Calculated properties

PBEsol gives Ta5WRu4 in P4/mmm, no. 123 a density of electronic states g(E) within roughly 0.2 eV on either side of the Fermi level of 1.006 states/eV per atom.
PBEsol gives AlAsS4 in I-4 an electron effective mass m* of 0.62 mₑ.
PBEsol+D3(BJ) gives Ca3PClBr2 in P4/mmm, no. 123 a cell volume per atom of 26.3 Å^3/atom.
PBEsol gives La5AuSn2 in Pbam a ΔEf of -0.67 eV/atom.
N12 predicts that the (010) face of In5N2AsSb2 in Cm, no. 8 (8.0 Å thick layer) (remark: doubtful: it includes the strain energy of another functional's geometry) has a surface energy σ of 0.30 J/m².
PET-OMat-S+D3(BJ) (machine-learned potential) predicts that MoWS2Se2 in P2/m, no. 10 has a ΔEf of -0.80 eV/atom.
PET-OMat-S (machine-learned potential) gives Ti4Pd4Zn in I4/mmm, no. 139 a cell volume per atom of 15.6 Å^3/atom.
optB88-vdW predicts that Cd substituting for Zr in rock-salt ZrC in Fm-3m (1 in 16) has a density of electronic states g(E) within roughly 0.4 eV on either side of the Fermi level of 0.250 states/eV per atom.
PET-OMat-S (machine-learned potential) predicts that NiAgCu2In2 in P3m1, no. 156 has a cell volume per atom of 15.8 Å^3/atom.
r²SCAN gives the point defect Au_Pb in plattnerite (lead dioxide) (substitution level 1/8) a calculated gap between the highest occupied and lowest unoccupied levels of 0.000 eV.
HISS+SOC gives the (110) face of TiNbPdZn in P4mm, no. 99 (5.9 Å thick layer) a calculated Eg of 0.00 eV.
r²SCAN gives Hf substituting for V in MgV2O4 in I41/amd (1 in 8) (remark: doubtful: the reference from which the result counts may be unsound) a substitution energy of -2.55 eV.
PBEsol gives La2Pt3AgSi4 in P-4m2, no. 115 a density of electronic states g(E) within roughly 0.4 eV on either side of the Fermi level of 0.431 states/eV per atom.
r²SCAN predicts that the (10-10) face of hexagonal cobalt(II) sulfide (14.3 Å thick layer) has a surface energy σ of 0.70 J/m².
r²SCAN gives the (010) face of ordered HgSe0.2Te0.8 in Cm, no. 8 (6.8 Å thick layer) an electron affinity χ of 4.20 eV.
mBEEF gives the point defect Sb_Si (6-fold site) in TaMoSi in P-62m, no. 189 (substitution level 1/9) a density of electronic states g(E) within roughly 0.4 eV on either side of the Fermi level of 0.347 states/eV per atom.
SOGGA gives the (11-20) surface of Mg2Zn3Se4Te in R3m (8.2 Å film) an IP of 5.72 eV.
r²SCAN+SOC gives a neutral Si vacancy (site 1 of 3) in Ge3Si in P3 (72-atom cell, Ge-rich) (remark: doubtful: it includes the strain energy of another functional's geometry) a formation energy of 2.78 eV.
PBEsol predicts that TiPtPdAu in I-4m2, no. 119 has a density of electronic states g(E) within roughly 0.2 eV on either side of the Fermi level of 0.392 states/eV per atom, a mean magnitude of the group velocity on the Fermi surface of 4.819 10⁵ m/s, a shear modulus (VRH average) of 87.79 GPa, a Young's modulus E in the Hill approximation of 232.2 GPa, an elastic modulus C11 of 281.5 GPa and an elastic modulus C12 of 189.9 GPa.
LDA gives the point defect Co_Pt in fluorite-type PtIn2 (substitution level 1/8) a density of electronic states g(E) within roughly 0.4 eV on either side of the Fermi level of 0.454 states/eV per atom.
r²SCAN predicts that the (100) face of Mg3Rh2Zn4 in C2/m, no. 12 (8.3 Å thick layer) has an average nearest-neighbor distance of 2.605 Å, a z_max − z_min of the slab's atomic positions of 7.410 Å and a minimum distance between any two atoms of 2.499 Å.
PBEsol predicts that the neutral point defect Va_W (next to 2 Mo and 6 W) in ordered W0.875Mo0.125 in Im-3m, no. 229 (simulation box of 32 atoms) has a density of electronic states g(E) within roughly 0.4 eV on either side of the Fermi level of 0.494 states/eV per atom.
SevenNet-0 (machine-learned potential) gives Co2Ni3Al3 in Amm2, no. 38 (remark: doubtful: it relaxed to a cell whose proportions differ from the given one's by over 8%) a ΔEf of -0.49 eV/atom.
HSE06 predicts that Au7Sb3 in C2/m, no. 12 (remark: doubtful: it includes the strain energy of another functional's geometry) has a ΔEf of 0.06 eV/atom.